DFT results

- Ca2SnGeTe4 (P2/m, no. 10), point defect Va_Ca^{0} (site 2 of 2), 32 atoms per supercell, pure elements as reference: PET-OMat-S (machine-learned potential) energy of formation 3.6 eV
- RbMnSe2 (I-4m2), (100) surface, 7.9 Å film: DFT (PBEsol) surface formation energy 0.4 J/m^2
- MgPd2Cu (Fm-3m, no. 225), (110) surface plane, 4.3 Å thick film: DFT-LDA (remark: doubtful: it includes the strain energy of another functional's geometry) surface formation energy 1.7 J/m^2
- Y3Pd3Si2Ge (P-62m, no. 189): DFT (PBEsol) D(E) averaged from about 0.4 eV below to about 0.4 eV above EF 0.525 states/eV per atom
- La3MnGaS7 (P63, no. 173), point defect P_S (site 1 of 3), on 1 of 14 sublattice sites: r2SCAN meta-GGA (remark: not the ground state) lattice parameter a 10.24 Å, length of lattice vector c 6.167 Å, mean separation between the doped site and its nearest neighbour (NN) 2.232 Å, per-atom volume change ΔV/V0 0.651 %
- Hf2IrSi2 (P4/mbm), (100) surface, 9.3 Å film: r2SCAN meta-GGA (remark: doubtful) D(E) averaged from about 0.2 eV below to about 0.2 eV above EF 0.344 states/eV per atom
- Ba3Cr2S6 (R-3c, no. 167), point defect Va_Ba^{0}, periodic cell with 44 atoms: HSE06 hybrid DFT (remark: not the ground state) computed maximum gap around the Fermi energy 1.609 eV, total spin moment per cell 22 μ_B, maximum atom-resolved spin moment 3.039 μ_B
- Ga2SbBi (I-42d, no. 122): AM05 D(E) averaged from about 0.4 eV below to about 0.4 eV above EF 0.071 states/eV per atom
- V6AuSi (Pm-3, no. 200), point defect Va_Si^{0}, 32 atoms per supercell, pure elements as reference: r2SCAN meta-GGA energy of formation 4.9 eV
- Sn2SiGe3 (I-4m2, no. 119), (100) surface plane, H-capped slab of thickness 8.4 Å: r²SCAN+D3(BJ) ionisation energy 4.5 eV
- PdNiGe (P4/nmm, no. 129), point defect Pt_Ni, on 1 of 8 sublattice sites: r2SCAN meta-GGA lattice parameter a 3.638 Å, length of lattice vector c 6.256 Å, ⟨dNN⟩ (dopant site, 8-fold coordination) 2.536 Å, per-atom volume change ΔV/V0 2.276 %
- Mg3La4Ag (P4/mmm, no. 123), point defect N_i^{0}, 32 atoms per supercell, pure elements as reference: SevenNet-0 (machine-learned potential) energy of formation -2.6 eV
- L21 TiFe2Ga, (110) surface plane, 8.1 Å thick film: DFT-LDA E_vac − EF 4.8 eV
- K3LaBr6 (R-3), (11-20) surface, 16.5 Å film: HSE06 hybrid DFT ionisation energy 7.0 eV
- AgAl3As2Te2 (P-4m2), Cu substituting for Ag, 1 in 4: r²SCAN+D4 (remark: doubtful: it includes the strain energy of another functional's geometry) ΔE_sub 0.0 eV
- Cd2Hg2Zn3Te7 (Cm), neutral Cd-on-Hg antisite (site 2 of 2), 42-atom cell, from the pure elements: vdW-DF3-opt2 (remark: doubtful: it includes the strain energy of another functional's geometry) energy of formation -0.6 eV